bare Rh(111) surface, ordered monolayer of the carboxylic acid C5H10O2 (R-COOH → RCOO* + ½ H2, R = butyl), Γ = 4.02 molecules nm⁻², 1/cell by optB88-vdW on rev-vdW-DF2 geometries (remark: not checked against measurements) => average reaction energy per adsorbate (uncoated surface and gas as reference, negative = favourable) -1.35 eV
clean InAs(111)B-2×2, reaction Si2H6(g) → SiH3* + SiH3* (dissociative adsorption) at two atoms of one trimer (bare As and bare As), 1.92 nm² cell by HSE06-D3(BJ)//r²SCAN+rVV10 (remark: not checked against measurements) => E_ads of the unreacted molecule (negative = bound) -0.64 eV, ΔE_rxn from the separated reactants to the product -0.88 eV
amorphous indium gallium zinc oxide with an atomic ratio of In:Ga:Zn = 3:2:1, O atom (neighbours Ga at 1.90 Å (which has 4 O), In at 2.28 Å (5 O), In at 2.34 Å (6 O), In at 2.35 Å (5 O); 2.48 Å from the defect) at an O vacancy (charge 0; the missing O was bonded to 4 In; nearest metals In at 1.7 Å, In at 2.1 Å, In at 2.1 Å, In at 2.3 Å and Ga at 3.3 Å), 1 eV broadening applied, energy calibrant: measured ZnO peak by r²SCAN with a full core hole (remark: not checked against measurements; a learned potential made the glass) => O K-edge XAS peak cross-section (1st of 3 peaks) 0.87 Mb, O K-edge XAS intensity at the top of peak 2 of 3 (as a cross section) 1.14 Mb, σ_peak (O K-edge XAS, peak 3 of 3) 0.34 Mb
missing As atom near the interface of Al2O3 on In0.5Ga0.5As(001) terminated by cations, 4.9 Å inside In0.5Ga0.5As from interface 1, the cation-terminated top In0.5Ga0.5As (001) surface capped by Al2O3 by HSE (remark: one site in one model; one charge is only metastable; the defect moves or rebonds away from this site; this method missed its lab check) => ε(-1/-3) − E_VBM, In0.5Ga0.5As 1.14 eV
Mg monomer at an A step (square microfacet) on Ag(111) by transition-state theory on RPBE with r²SCAN+rVV10's prefactor (remark: the same calculation in r2SCAN+rVV10 missed its lab check on barriers; the prefactor is assumed, and may be tenfold off) => exchange rate per path for step descent at 25 °C 6.6e+09 s⁻¹, exchange rate per path for step descent at 100 °C 2.1e+10 s⁻¹, exchange rate per path for step descent at 250 °C 7.9e+10 s⁻¹
amorphous Ga2O3, Ga atom (bonded to 5 O; 3.88 Å from the defect) at an O vacancy (charge +2; the missing O was bonded to 3 Ga; nearest metals Ga at 1.8 Å, Ga at 2.1 Å, Ga at 2.4 Å, Ga at 2.8 Å and Ga at 3.3 Å) by LAK on r²SCAN geometries (remark: such values missed their lab check; a learned potential made the glass; the structure isn't a minimum in HSE06; includes a lasting rearrangement of the glass) => ⁷¹Ga NMR quadrupolar coupling parameter C_Q 13.9 MHz
diamond cubic Si [Fd-3m], Au on Si's site next to interstitial vanadium (V, which isn't a vacancy), charge +1, spin 1/2, about C2v symmetry, nucleus: Si with 4 Si at 2.36 to 2.37 Å, 7.07 Å from the atom with the most spin, mean of 2 alike by HSE (remark: the ground state is unsure; may be spin-contaminated; the isotropic part lacks core polarization) => smallest-magnitude principal value of the ²⁹Si hyperfine tensor 20.5 MHz, intermediate-magnitude principal value of the ²⁹Si hyperfine tensor 21.2 MHz, largest-magnitude principal component of A(²⁹Si) 34.3 MHz
amorphous gallium-zinc oxide (5:1 Ga:Zn), O atom (neighbours Ga at 1.81 Å (which has 4 O), Ga at 1.91 Å (3 O), Zn at 1.94 Å (4 O); 3.16 Å from the defect) at an O vacancy (charge 0; the missing O was bonded to 3 Ga; nearest metals Ga at 1.6 Å, Ga at 1.6 Å, Ga at 2.9 Å, Zn at 3.7 Å and Ga at 3.7 Å) by r²SCAN with a full core hole (remark: such values missed their lab check; a learned potential made the glass) => ΔE_onset (O K-edge XAS, relative to the same atom without the defect) -0.64 eV, shift of the intensity-weighted mean energy of the O K-edge absorption vs. the same atom with the defect absent 0.00 eV